Calculations on a B–Cl defect pair (B_C–Cl_C) in 4H-silicon carbide (4H polytype, charge -1, spin 1/2, on the hexagonal site of C and the quasi-cubic site of C, about C1 symmetry, nucleus: Si with 4 C at 1.89 to 1.90 Å and 1 Si at 2.65 Å, 2.65 Å from the atom with the most spin) with HSE06 (remark: the isotropic part lacks core polarization) yield a ²⁹Si isotropic hyperfine coupling constant of -23.6 MHz and an A_dip(²⁹Si) (A∥ = A_iso + 2A_dip) of -1.12 MHz.
With r²SCAN on HSE06 geometries, we obtain for a Ge–S defect pair (Ge_Si–S_Si) in diamond cubic silicon [Fd-3m] (charge +1, spin 1/2, about C3v symmetry, nucleus: Si with 4 Si at 2.35 to 2.36 Å, 5.76 Å from the atom with the most spin, mean of 3 alike) (remark: the isotropic part lacks core polarization) a ²⁹Si isotropic hyperfine coupling constant of -27.3 MHz and an A_dip(²⁹Si) (A∥ = A_iso + 2A_dip) of -1.57 MHz.